Calculated properties

otherwise H-passivated C(110) diamond surface, reaction BH3(g) → BH2* + H* (dissociative adsorption) at two bonded surface atoms (bare C and bare C), 1.07 nm² cell
functional: transition-state theory on RPBE//r2SCAN+rVV10
remark: r2SCAN+rVV10 missed its lab check on barriers
log10 of the rate constant of crossing the barrier in s⁻¹ (from the adsorbed state, 700 °C): 11.8
log10 of the rate constant of crossing the barrier in s⁻¹ (from the adsorbed state, 900 °C): 12.0
log10 of the rate constant of crossing the barrier in s⁻¹ (from the adsorbed state, 1100 °C): 12.1

titanium-doped β-Ga₂O₃ (C2/m) at a doping level of 6.3×10²⁰ cm⁻³ (1.67% of the gallium sites), periodic array of neutral dopants, site beside 6 O, at the undoped r2SCAN lattice, no spin-orbit coupling
functional: r2SCAN
remark: not checked against measurements; dopant states pin the Fermi level, so the carrier count is an estimate
mean energy of the second-lowest minority-spin Ti d level in the conduction band (above the valence band edge): 5.69 eV
bottom of the second-lowest minority-spin Ti d level in the conduction band (above the valence band edge): 5.64 eV
top of the second-lowest minority-spin Ti d level in the conduction band (above the valence band edge): 5.80 eV
filling of the second-lowest minority-spin Ti d level in the conduction band: 0.0 %
share on Ti of the second-lowest minority-spin Ti d level in the conduction band: 60 %

bare Mo(110), C atom (bonded to H and 2 C, and to 2 Mo of the surface; one of 3 alike) of intact adsorbed HfCp(NMe2)3, coverage 0.89 per nm²
functional: PBEsol ΔSCF on r2SCAN+rVV10 geometries
remark: its lab check passed, but had no case like this; partly dissociated, with a bond stretched by over 18%
core-level C 1s binding energy (from the Fermi level, calibrated to one measured line): 284.28 eV

gas-phase dissociative ionization e⁻ + Se(NMe2)2 → Se(NMe2) + NMe2⁺ (rearranged) + 2 e⁻
functional: PBE0-D3(BJ)//ωB97X-D3(BJ)
remark: not checked against measurements
thermochemical threshold energy at 0 K: 7.58 eV

HF-mediated Ta–O bond scission in the Ta₂O₅ model cluster TaO(OH)₂-OTaO(OH)₂ in water, 2 further explicit waters, etchant at 1 mol/L, a path on which the metal first binds the new group
functional: ωB97M-V/C-PCM//B3LYP-D4
remark: this method missed its lab check; the vibrations don't confirm a saddle; includes the metal's uptake of water; the metal may hold too few waters; forms with a further bridge, which can be much lower, were left out
Gibbs energy of the second transition state relative to the separated reactants (Ta-O breaks, 25 °C): -54.5 kJ/mol

free-standing ZrO₂ slab (parent phase: monoclinic P21/c, orientation: (1̄11), cation layers: 6), bare, doped with 2 Sc for Zr and 1 O vacancy per 44 Å² cell, dopants in the second cation layer
functional: PBEsol on r2SCAN+rVV10 geometries
remark: the same calculation in r2SCAN+rVV10 missed its lab check; includes a move of the O vacancy to the surface
segregation energy from the film's middle (negative if favorable): -0.297 eV per Sc

surface decomposition of Ir(CH₂CHCHCH)* to Ir* + CH₂CHCHCH* over Ir(100)
functional: optB88-vdW//rev-vdW-DF2
remark: the same calculation in rev-vdW-DF2 missed its lab check
activation barrier from the adsorbed reactant: 0.69 eV

reaction TiCpCl3* → TiCpCl2* + Cl* on Al-terminated γ-TiAl(110) precovered with 5.8 C2H5 per nm², 1.37 nm² cell
functional: optB88-vdW//rev-vdW-DF2
remark: the same calculation in rev-vdW-DF2 missed its lab check on clean surfaces' barriers; the surface itself rearranges; the layer rearranges into a higher form than its reference, and a lower one may exist; may include a further rebuilding of the surface; a lower path, on which other bonds change too, may exist
activation barrier from the adsorbed reactant: 1.73 eV
energy of the transition state relative to the gas-phase reactant: 0.95 eV

C₂H₅ adsorbates on θ-CuAl₂(101) with Al/Cu termination, 1.41 nm² cell
functional: rev-vdW-DF2
remark: not checked against measurements
mean formation energy per adsorbate (7.1 per nm², against CH4(g) and H2(g)): 1.29 eV

dissociation of adsorbed MoO₂Br₂ into adsorbed MoOBr₂ and O on the I-covered, Si-terminated Mo₃Si(110) surface (5.9 I nm⁻²), 1.35 nm² cell
functional: harmonic transition-state theory on r2SCAN+rVV10//rev-vdW-DF2
remark: the same calculation in rev-vdW-DF2 missed its lab check on clean surfaces' barriers; the layer rearranges into a higher form than its reference, and a lower one may exist; may be too fast, as any rise to the separated fragments isn't counted
log10 of the forward rate constant in s⁻¹ (200 °C): 8.6
log10 of the forward rate constant in s⁻¹ (300 °C): 9.4
log10 of the forward rate constant in s⁻¹ (400 °C): 9.9
log10 of the reaction probability per collision from the gas (300 °C, if the layer doesn't block it): -2.3

Ge at the coincidence interface of Ru(0001) with Ti-terminated TiN(111), substituting on the most open Ru site, one solute atom per 1.01 nm², matched at 16:13 surface cells, rotated by 13.9°, TiN strained by 0.3% and 0.3%
functional: r2SCAN
remark: not checked against measurements; an idealized interface, with no sites tried inside the TiN
segregation energy from a substitutional site in bulk Ru (negative if bound): -0.58 eV

In-Zn-O in the amorphous phase (In:Zn at. ratio 1:3), Zn atom (bonded to 4 O; 2.36 Å from the defect) at interstitial H (charge -1; as a hydroxyl; nearest metals Zn at 2.2 Å, Zn at 2.4 Å, Zn at 2.5 Å, Zn at 2.5 Å and Zn at 2.6 Å)
functional: LAK on r2SCAN geometries
remark: such values missed their lab check; a learned potential made the glass; it may ionize in a larger cell; metals trap two of the electrons, and in HSE06 such forms are almost never as stable as charge +1
quadrupole coupling C_Q of ⁶⁷Zn: 19.6 MHz

antipolar orthorhombic (Pbca) Hf0.5Zr0.5O2 with Y on 3.12% of the cation sites and H on 1.56% of the anion sites, stress-free, one quasi-random Zr16Hf15YO63H cell
functional: HSE06 on r2SCAN+rVV10 geometries
remark: not checked against measurements
theoretical band gap (counting any defect levels): 5.59 eV

Ru2Al3 in I4/mmm, Pt migration by the vacancy mechanism, starting from Pt on Al's site and a vacancy of Al, whose lowest pair has Pt moved to Ru's site
functional: r2SCAN
remark: not checked against measurements; the host rearranges differently round the pair and the lone vacancy
solute-vacancy binding energy (positive if they attract): 0.82 eV

the reaction cyclo[CH(SiCl3)CHCHCHCH]* → (Cp)* + SiCl3* on Sc/Si-terminated ScSi(010) (axes c < a < b)
functional: harmonic transition-state theory on RPBE//rev-vdW-DF2
remark: no saddle was found on the path
log10 of the forward rate constant in s⁻¹ (200 °C): 13.0
log10 of the forward rate constant in s⁻¹ (300 °C): 13.1
log10 of the forward rate constant in s⁻¹ (400 °C): 13.1
log10 of the backward rate constant in s⁻¹ (300 °C, per site at unit coverages): -9.1
log10 of the reaction probability per collision from the gas (300 °C): -2.1

α-quartz GeO2 in P3121, Al on Ge's site next to a vacancy of O, charge 0, spin 1/2, about C1 symmetry, nucleus: O with 2 Ge at 1.74 to 1.78 Å, 1.78 Å from the atom with the most spin
functional: DD-PBE0 on HSE06 geometries
isotropic ¹⁷O hyperfine coupling a: -31.0 MHz
axial ¹⁷O hyperfine coupling b (A∥ = a + 2b): -21.8 MHz
net spin on the atom (in its Voronoi cell): 0.120 electrons

Br-terminated Si(100)-(2×1) (one Br per dimer atom), Cl atom (in Cl2MoO2; bonded to Mo; one of 2 alike) of reacted MoO2Cl2 (turned into BrCl2MoO2 (with Br from the slab, on Si)), coverage 0.85 per nm²
functional: r2SCAN on r2SCAN+rVV10 geometries
remark: other products may be lower; less sure, as electrons probably drifted into a level that the hole pulls down
Bader charge of Cl (with the core hole, counting its charge): 0.08 e
adsorbate's gain of Bader electrons with the core hole (which overstates the charge transfer): 0.50

the reaction COH* → CO* + H* on Al-terminated NiAl(100)
functional: harmonic transition-state theory on optB88-vdW//rev-vdW-DF2
remark: the same calculation in rev-vdW-DF2 missed its lab check on barriers; only an estimate, as no saddle converged
log10 of the forward rate constant in s⁻¹ (200 °C): 5.8
log10 of the forward rate constant in s⁻¹ (300 °C): 6.8
log10 of the forward rate constant in s⁻¹ (400 °C): 7.6
log10 of the backward rate constant in s⁻¹ (300 °C, per site at unit coverages): -5.3

free-standing (001) slab of polar orthorhombic (Pca21) Hf₀.₅Zr₀.₅O₂ with 6 cation layers, polar axis c, Hf and Zr in alternate planes, 1×2 cell, with 2 × (OH⁻ added on the positive face and H⁺ added on the negative face), doped with 1 N for O and 1 F for O per 53 Å² cell, dopants in the outermost cation layer at the polarization's negative face
functional: r2SCAN+rVV10
remark: not checked against measurements
mean change on doping in the bond vectors of cation layer 1 (counted from the polarization's positive face): 0.00 Å
mean change on doping in the bond vectors of cation layer 2 (counted from the polarization's positive face): 0.00 Å
mean change on doping in the bond vectors of cation layer 3 (counted from the polarization's positive face): 0.00 Å
mean change on doping in the bond vectors of cation layer 4 (counted from the polarization's positive face): 0.01 Å
mean change on doping in the bond vectors of cation layer 5 (counted from the polarization's positive face): 0.02 Å
mean change on doping in the bond vectors of cation layer 6 (counted from the polarization's positive face): 0.07 Å

one H sitting in an O vacancy of amorphous In-W oxide having In:W = 5:1, mean over sites
functional: r2SCAN
remark: a learned potential made the glass; not checked against measurements; leaves out levels buried in the valence band, so may be too shallow; some of its traps are shallow in r2SCAN, and may ionise in a larger cell
filled Kohn-Sham defect level relative to the conduction band minimum (charge -1): -0.66 eV

cubic Y2O3 in Ia-3, interstitial H next to interstitial O, charge 0, spin 1/2, about C1 symmetry, nucleus: Y with 7 O at 2.25 to 2.36 Å, 2.25 Å from the atom with the most spin
functional: r2SCAN on HSE06 geometries
remark: this charge is never the stable one; the isotropic part lacks core polarization
isotropic ⁸⁹Y hyperfine coupling a: 7.13 MHz
axial ⁸⁹Y hyperfine coupling b (A∥ = a + 2b): -0.62 MHz

single Bi adatom on hydroxylated monoclinic HfO2(-111), with 2.3 terminal OH and 2.3 bridging OH per nm², unreacted with the surface
functional: r2SCAN+rVV10
remark: this method missed its lab check
binding energy against the free atom (positive if bound): 0.67 eV

the reaction Ti(CH3)Cl3* → TiCl3* + CH3* on Si-terminated C54-TiSi2(111) precovered with 17.6 Ti per nm², 1.36 nm² cell
functional: harmonic transition-state theory on RPBE//rev-vdW-DF2
remark: may be too fast, as any rise to the separated fragments isn't counted
log10 of the reaction probability per collision from the gas (300 °C): 0.0

α-Al2O3 in R-3c, Y on Al's site next to Y on Al's site, charge +1, spin 1/2, about C1 symmetry, nucleus: O with 3 Al at 1.88 to 2.01 Å and 1 Y at 2.51 Å, with the most spin
functional: r2SCAN on HSE06 geometries
remark: in a test radical the isotropic part was over 25% off the all-electron value
isotropic ¹⁷O hyperfine coupling a: -73.0 MHz
axial ¹⁷O hyperfine coupling b (A∥ = a + 2b): -83.6 MHz

In-Ga-O in the amorphous phase (In:Ga at. ratio 2:1), O atom (bonded to 2 In and 1 Ga; to 3 In and 1 Ga without the defect; 3.46 Å from the defect) at an O vacancy holding one H (charge -1; as H on metal; the missing O was bonded to 2 In and 1 Ga; nearest metals Ga at 1.5 Å, In at 2.0 Å, In at 2.6 Å, In at 3.2 Å and Ga at 3.2 Å)
functional: r2SCAN
remark: such values missed their lab check; a learned potential made the glass; it may ionize in a larger cell; metals trap two of the electrons, and in HSE06 such forms are almost never as stable as charge +1
quadrupole coupling C_Q of ¹⁷O: 3.63 MHz
field-gradient asymmetry η: 0.45

amorphous Si₂N₂O surface with 1.7 NH₂/nm², 3.4 OH/nm² and 3.4 NH/nm², etch step (*NH)2(*O)Si(OH) + HCl(g) → (*NH)2(*O)SiCl + H2O(g) (HCl replacing OH), at the Si that starts bonded to O at 1.62, O at 1.66, N at 1.70 and N at 1.73 Å, whose 1.62 Å bond breaks, 1.18 nm² cell
functional: transition-state theory on HSE06-D3(BJ)//r2SCAN+rVV10
remark: r2SCAN+rVV10 missed its lab check on barriers; a proton is already shared or passed in the adsorbed state; its edge-sharing tetrahedra may be unusually reactive; one patch of a glass that a learned potential made; one site of one small amorphous model; the surface is metastable, as it has a lower form
log10 of the rate constant of crossing the barrier in s⁻¹ (from the adsorbed state, 25 °C): -16.3
log10 of the rate constant of crossing the barrier in s⁻¹ (from the adsorbed state, 250 °C): -3.7
log10 of the rate constant of crossing the barrier in s⁻¹ (from the adsorbed state, 600 °C): 3.1

amorphous SrTiO₃ network, reaction Ti-O + H2 → Ti-H + H-O of one molecule with one Ti-O bond, at one 1.74 Å bond picked as typical, with the attacked Ti bonded to 5 O, and the leaving O to 1 Ti and 3 Sr at angles of 111°, 127° and 142° to the bond
functional: r2SCAN on r2SCAN+rVV10 geometries
remark: the same calculation in r2SCAN+rVV10 missed its lab check on reaction energies; a learned potential made the glass; other bonds change too; the search is unsure in glasses with a metal; reducing the cations instead may be far more favourable; the attacked bond doesn't fully break
reaction energy (from the free gas and the empty glass, negative if favourable): 0.86 eV

gaseous Ru(dmbd)(CO), name: carbonyl(2,3-dimethylbutadiene)ruthenium
functional: binary-encounter-Bethe (BEB) theory on G0W0 levels//ωB97X-D3(BJ)
remark: not checked against measurements
total electron-impact ionization cross section at 8 eV: 0.143 Å²
total electron-impact ionization cross section at 10 eV: 1.34 Å²
total electron-impact ionization cross section at 12 eV: 2.91 Å²
total electron-impact ionization cross section at 15 eV: 5.74 Å²
total electron-impact ionization cross section at 20 eV: 11.6 Å²
total electron-impact ionization cross section at 30 eV: 19.6 Å²

diffusion of the pair of substitutional W and a vacancy on Ta sites along the (11-21) twin boundary in WC-type TaN
functional: PBEsol
remark: not checked against measurements; not relaxed in its magnetic state
segregation energy from the same defect in bulk TaN (negative if bound): -1.09 eV

gaseous V(OiPr), name: isopropoxovanadium
functional: binary-encounter-Bethe (BEB) theory on G0W0 levels//ωB97X-D3(BJ)
remark: not checked against measurements
electron-impact ionization rate coefficient (Maxwellian electrons, kT = 2 eV): 1.1e-15 m³/s
electron-impact ionization rate coefficient (Maxwellian electrons, kT = 3 eV): 6e-15 m³/s
electron-impact ionization rate coefficient (Maxwellian electrons, kT = 5 eV): 2.9e-14 m³/s
electron-impact ionization rate coefficient (Maxwellian electrons, kT = 10 eV): 1.2e-13 m³/s

α-cristobalite SiO2(101) with 4.9 single silanols per nm², band of the O-H stretch of hydrogen-bonded OH bonded to Hf and Si (one mode per cell) at the reacting site before the step O-HfCl3* + H2O2 → O-HfCl2(OOH)* + HCl (earlier: HfCl4 binds at O-H and loses Cl as HCl), 1.6 nm² cell
functional: r2SCAN+rVV10
remark: such values missed their lab check in r2SCAN+rVV10; rough for a hydrogen-bonded group
anharmonic wavenumber (Morse estimate): 3326 cm-1

solid Cr(C13H15)2 (C13H15 has SMILES CC(C)(C)[c-]1ccc2ccccc21), molecular crystal, space group P21/c, 2 formula units per primitive cell
functional: r2SCAN-D4//rev-vdW-DF2
remark: the same calculation in rev-vdW-DF2 missed its lab check on differences between like compounds
static sublimation energy (no vibrations): 130.7 kJ/mol
sublimation enthalpy at 298 K: 126.8 kJ/mol
D4 dispersion part of the static sublimation energy: 89.5 kJ/mol